Calculations on Si(111) with a LuB2 overlayer with r²SCAN with HSE06 band edges (remark: this method failed its lab check) yield an n-type Schottky barrier height of 0.19 eV and a p-type Schottky barrier height of 0.93 eV. With r²SCAN, we obtain for Co3Ta on amorphous ZrO2 (remark: a learned potential made the glass) a vacuum work function of the electrode cleaved from the insulator of 4.274 eV and an unrelaxed work of separation of 2.753 J/m^2.